When cubic Mg$_{2}$TlGa (F$\bar{4}$3m) is calculated with PET-OMat-S (machine-learned potential), the elastic stiffness constant C$_{11}$ is 36.51 GPa, the elastic stiffness constant C$_{12}$ is 43.74 GPa and the elastic stiffness constant C$_{44}$ is 10.02 GPa. We ran LDA on tetragonal PbZnTe$_{2}$ (P$\bar{4}$m2) (remark: doubtful: the cell is unstable against strain in DFT) and found that its elastic stiffness constant C$_{11}$ is 47.42 GPa, its elastic stiffness constant C$_{12}$ is 23.59 GPa, its elastic stiffness constant C$_{13}$ is 37.01 GPa, its elastic stiffness constant C$_{33}$ is 64.53 GPa and its elastic stiffness constant C$_{44}$ is -22.37 GPa. When NaTaS3 (R3c) is calculated with PBEsol (remark: doubtful: the cell is unstable against strain in DFT), the elastic stiffness constant C$_{11}$ is 96.39 GPa, the elastic stiffness constant C$_{12}$ is 67.22 GPa, the elastic stiffness constant C$_{13}$ is 45.49 GPa, the elastic stiffness constant C$_{33}$ is 80.08 GPa and the elastic stiffness constant C$_{44}$ is -17.78 GPa. We ran PBEsol on ZnPbAl (P4mm) and found that its elastic stiffness constant C$_{11}$ is 84.69 GPa, its elastic stiffness constant C$_{12}$ is 29.40 GPa, its elastic stiffness constant C$_{13}$ is 41.78 GPa, its elastic stiffness constant C$_{33}$ is 83.44 GPa and its elastic stiffness constant C$_{44}$ is -6.44 GPa. We ran PBE on PbO (P42/mmc) and found that its elastic stiffness constant C$_{11}$ is 85.03 GPa, its elastic stiffness constant C$_{12}$ is 22.74 GPa, its elastic stiffness constant C$_{13}$ is 48.44 GPa, its elastic stiffness constant C$_{33}$ is 152.3 GPa and its elastic stiffness constant C$_{44}$ is 14.11 GPa. We ran SevenNet-l3i5 (machine-learned potential) on trigonal Cu$_{2}$ZnPbO$_{4}$ (P$\bar{3}$m1) and found that its elastic stiffness constant C$_{11}$ is 72.81 GPa, its elastic stiffness constant C$_{12}$ is 67.63 GPa, its elastic stiffness constant C$_{13}$ is 65.97 GPa, its elastic stiffness constant C$_{33}$ is 237.2 GPa and its elastic stiffness constant C$_{44}$ is 9.18 GPa. When trigonal WSnS$_{4}$ (P$\bar{3}$m1) is calculated with PBE+D3(BJ), the elastic stiffness constant C$_{11}$ is 192.4 GPa, the elastic stiffness constant C$_{12}$ is 58.61 GPa, the elastic stiffness constant C$_{13}$ is 7.72 GPa, the elastic stiffness constant C$_{33}$ is 50.63 GPa and the elastic stiffness constant C$_{44}$ is -3.71 GPa. When cubic BaCaYPO$_{6}$ (F$\bar{4}$3m) is calculated with PBE (remark: doubtful: the cell is unstable against strain in DFT), the elastic stiffness constant C$_{11}$ is 278.4 GPa, the elastic stiffness constant C$_{12}$ is 94.10 GPa and the elastic stiffness constant C$_{44}$ is -246.4 GPa. We ran PET-OMat-S (machine-learned potential) on tetragonal Mo$_{2}$RuCu (P4mm) and found that its elastic stiffness constant C$_{11}$ is 257.9 GPa, its elastic stiffness constant C$_{12}$ is 214.3 GPa, its elastic stiffness constant C$_{13}$ is 196.0 GPa, its elastic stiffness constant C$_{33}$ is 313.1 GPa and its elastic stiffness constant C$_{44}$ is -11.79 GPa. We ran CHGNet 0.3.0 (machine-learned potential) on GeTe (Fm-3m) (on the lattice of MnTe) and found that its elastic stiffness constant C$_{11}$ is 142.1 GPa, its elastic stiffness constant C$_{12}$ is 52.79 GPa and its elastic stiffness constant C$_{44}$ is 0.15 GPa. We ran PET-OMat-S (machine-learned potential) on rhombohedral Fe$_{3}$Al$_{3}$Te$_{4}$O$_{4}$ (R3m) and found that its elastic stiffness constant C$_{11}$ is 79.19 GPa, its elastic stiffness constant C$_{12}$ is 85.64 GPa, its elastic stiffness constant C$_{13}$ is 17.79 GPa, its elastic stiffness constant C$_{33}$ is 41.60 GPa and its elastic stiffness constant C$_{44}$ is -2.49 GPa. When rhombohedral AgNa$_{7}$O$_{4}$ (R$\bar{3}$m) is calculated with MACE-MPA-0 (machine-learned potential), the elastic stiffness constant C$_{11}$ is 42.45 GPa, the elastic stiffness constant C$_{12}$ is 30.80 GPa, the elastic stiffness constant C$_{13}$ is 25.30 GPa, the elastic stiffness constant C$_{33}$ is 48.38 GPa and the elastic stiffness constant C$_{44}$ is -0.61 GPa. When Cs (Im-3m) is calculated with PET-OMAD-S (machine-learned potential), the elastic stiffness constant C$_{11}$ is -9.16 GPa, the elastic stiffness constant C$_{12}$ is 8.84 GPa and the elastic stiffness constant C$_{44}$ is -9.64 GPa. In experiments on Cs (Im-3m), the C11 is 2.47 GPa (bcc, single crystal, 78 K), the C12 is 2.16 GPa (bcc, C' extrapolated to 4.2 K from 63-78 K data) and the C44 is 1.48 GPa (bcc, single crystal, 78 K). When In2AgSn (P-3m1) is calculated with SevenNet-0 (machine-learned potential) (remark: doubtful: it relaxed to a cell whose proportions differ from the given one's by over 8%), the elastic stiffness constant C$_{11}$ is 41.72 GPa, the elastic stiffness constant C$_{12}$ is 42.01 GPa, the elastic stiffness constant C$_{13}$ is 40.54 GPa, the elastic stiffness constant C$_{33}$ is 55.65 GPa and the elastic stiffness constant C$_{44}$ is -2.26 GPa. When HfGeO4 (P-4m2) is calculated with PBE (remark: doubtful: the cell is unstable against strain in DFT), the elastic stiffness constant C$_{11}$ is 238.9 GPa, the elastic stiffness constant C$_{12}$ is 259.6 GPa, the elastic stiffness constant C$_{13}$ is 72.81 GPa, the elastic stiffness constant C$_{33}$ is 179.0 GPa and the elastic stiffness constant C$_{44}$ is -664.8 GPa. We ran LAK on TiO2 (Fm-3m) (on the lattice of HfO2) and found that its elastic stiffness constant C$_{11}$ is 443.9 GPa, its elastic stiffness constant C$_{12}$ is -16.22 GPa and its elastic stiffness constant C$_{44}$ is -3.22 GPa. When cubic NbRu (Pm$\bar{3}$m) (same cell size and shape as ZrRu) is calculated with MACE-MPA-0 (machine-learned potential), the elastic stiffness constant C$_{11}$ is 99.44 GPa, the elastic stiffness constant C$_{12}$ is 136.4 GPa and the elastic stiffness constant C$_{44}$ is 19.68 GPa. We ran rSCAN on zinc-blende AgCl and found that its elastic stiffness constant C$_{11}$ is 35.73 GPa, its elastic stiffness constant C$_{12}$ is 35.46 GPa and its elastic stiffness constant C$_{44}$ is 1.53 GPa. When tetragonal In (I4/mmm) is calculated with PET-MAD-S 1.6 (machine-learned potential), the elastic stiffness constant C$_{11}$ is 41.10 GPa, the elastic stiffness constant C$_{12}$ is 35.40 GPa, the elastic stiffness constant C$_{13}$ is 35.49 GPa, the elastic stiffness constant C$_{33}$ is 48.54 GPa and the elastic stiffness constant C$_{44}$ is 3.69 GPa. When it is measured, the C11 is 44.5 GPa (single crystal, 293 K), the C12 is 40.06 GPa (bct, single crystal, 300 K), the C13 is 40.5 GPa (single crystal, 293 K), the C33 is 44.9 GPa (tetragonal, single crystal) and the C44 is 6.52 GPa (tetragonal, single crystal). We ran PET-OMat-S (machine-learned potential) on Ca2BVO6 (R3) and found that its elastic stiffness constant C$_{11}$ is 135.2 GPa, its elastic stiffness constant C$_{12}$ is 99.91 GPa, its elastic stiffness constant C$_{13}$ is 28.25 GPa, its elastic stiffness constant C$_{33}$ is 150.0 GPa and its elastic stiffness constant C$_{44}$ is -11.15 GPa. We ran PBEsol on SnO (F-43m) (remark: doubtful: the cell is unstable against strain in DFT) and found that its elastic stiffness constant C$_{11}$ is 66.81 GPa, its elastic stiffness constant C$_{12}$ is 66.05 GPa and its elastic stiffness constant C$_{44}$ is -38.35 GPa. When cubic Mo$_{2}$Co (Fm$\bar{3}$m) is calculated with SevenNet-l3i5 (machine-learned potential) (remark: not the ground state), the elastic stiffness constant C$_{11}$ is 173.1 GPa, the elastic stiffness constant C$_{12}$ is 210.7 GPa and the elastic stiffness constant C$_{44}$ is 40.79 GPa. We ran r2SCAN+rVV10 on rhombohedral SbVC$_{2}$ (R3m) (remark: doubtful: the cell is unstable against strain in DFT) and found that its elastic stiffness constant C$_{11}$ is 236.1 GPa, its elastic stiffness constant C$_{12}$ is 97.13 GPa, its elastic stiffness constant C$_{13}$ is 5.26 GPa, its elastic stiffness constant C$_{33}$ is 34.48 GPa and its elastic stiffness constant C$_{44}$ is -8.85 GPa. When rhombohedral RbAgBrI (R3m) is calculated with MACE-MPA-0 (machine-learned potential), the elastic stiffness constant C$_{11}$ is -24.92 GPa, the elastic stiffness constant C$_{12}$ is 63.26 GPa, the elastic stiffness constant C$_{13}$ is 13.23 GPa, the elastic stiffness constant C$_{33}$ is 31.69 GPa and the elastic stiffness constant C$_{44}$ is -11.02 GPa. We ran PBE+D3(BJ) on HgZnNCl (P3m1) (remark: doubtful: the cell is unstable against strain in DFT) and found that its elastic stiffness constant C$_{11}$ is -3.84 GPa, its elastic stiffness constant C$_{12}$ is 151.5 GPa, its elastic stiffness constant C$_{13}$ is 11.04 GPa, its elastic stiffness constant C$_{33}$ is 39.14 GPa and its elastic stiffness constant C$_{44}$ is -0.67 GPa. When La2Ag4ZnGa (R-3m) is calculated with PET-MAD-S 1.6 (machine-learned potential), the elastic stiffness constant C$_{11}$ is 50.23 GPa, the elastic stiffness constant C$_{12}$ is 76.05 GPa, the elastic stiffness constant C$_{13}$ is 59.65 GPa, the elastic stiffness constant C$_{33}$ is 102.5 GPa and the elastic stiffness constant C$_{44}$ is -3.84 GPa. We ran SevenNet-l3i5 (machine-learned potential) on tetragonal SrCaCu$_{2}$Se$_{4}$ (P4/mmm) and found that its elastic stiffness constant C$_{11}$ is 75.27 GPa, its elastic stiffness constant C$_{12}$ is 43.52 GPa, its elastic stiffness constant C$_{13}$ is 28.80 GPa, its elastic stiffness constant C$_{33}$ is 79.01 GPa and its elastic stiffness constant C$_{44}$ is 14.45 GPa. When rock-salt LuSe (Fm$\bar{3}$m) is calculated with PET-OMAD-S (machine-learned potential), the elastic stiffness constant C$_{11}$ is 154.6 GPa, the elastic stiffness constant C$_{12}$ is 15.69 GPa and the elastic stiffness constant C$_{44}$ is -15.77 GPa. We ran MACE-MPA-0 (machine-learned potential) on rhombohedral Sc$_{4}$BN$_{5}$ (R$\bar{3}$m) and found that its elastic stiffness constant C$_{11}$ is 307.5 GPa, its elastic stiffness constant C$_{12}$ is 227.1 GPa, its elastic stiffness constant C$_{13}$ is 103.9 GPa, its elastic stiffness constant C$_{33}$ is 439.6 GPa and its elastic stiffness constant C$_{44}$ is 102.0 GPa. We ran EAM (force field) on tetragonal Au (I4/mmm) and found that its elastic stiffness constant C$_{11}$ is 151.8 GPa, its elastic stiffness constant C$_{12}$ is 167.5 GPa, its elastic stiffness constant C$_{13}$ is 151.0 GPa, its elastic stiffness constant C$_{33}$ is 167.7 GPa and its elastic stiffness constant C$_{44}$ is 43.05 GPa. We ran SevenNet-l3i5 (machine-learned potential) on cubic CdAg$_{2}$Ge (Fm$\bar{3}$m) and found that its elastic stiffness constant C$_{11}$ is 74.34 GPa, its elastic stiffness constant C$_{12}$ is 82.29 GPa and its elastic stiffness constant C$_{44}$ is 6.59 GPa. When tetragonal TaNiGa$_{2}$ (I4/mmm) is calculated with SevenNet-l3i5 (machine-learned potential), the elastic stiffness constant C$_{11}$ is 147.2 GPa, the elastic stiffness constant C$_{12}$ is 193.2 GPa, the elastic stiffness constant C$_{13}$ is 118.0 GPa, the elastic stiffness constant C$_{33}$ is 177.4 GPa and the elastic stiffness constant C$_{44}$ is 13.59 GPa.